DFT results

With DFT (PBE), we obtain for Cs2PbGeI4Br2 (space group I4/mmm) (remark: doubtful: it includes the strain energy of another functional's geometry) an energy of mixing from Cs2PbGeI6 and Cs2PbGeBr6 in the Fm-3m structure of 0.522 meV/atom.

With PET-OMat-S (machine-learned potential), we obtain for Cs2PbGeIBr5 (space group I4mm) (remark: doubtful: the cell and its end members may not have kept one structure) an energy of mixing from Cs2PbGeI6 and Cs2PbGeBr6 in the Fm-3m structure of 3.236 meV/atom.